HSE06+D3(BJ) predicts that a nanosheet of GaAlSe3 in C2/m, no. 12 (number of layers: 2) has an electron affinity χ of 4.20 eV.
DFT (PBEsol) gives Ru_Rh (q = 0) in Ru2Rh in P-3m1, no. 164 (54-atom simulation cell) a density of states within about 0.4 eV of the Fermi energy of 0.983 states/eV per atom.
HISS predicts that the (100) face of Na2PtS2 in Cmc21, no. 36 (5.3 Å thick) (remark: doubtful: the k-mesh, or the interpolation on it, may be too coarse) has a computed Eg of 0.27 eV.
r2SCAN meta-GGA predicts that V_B (q = 0) (site 3 of 3) in Ga2AlB3As6 in Cm, no. 8 (48-atom simulation cell) has a mean outward displacement of first-shell atoms from the defect site of 0.020 Å and a maximum host-atom displacement of 0.180 Å.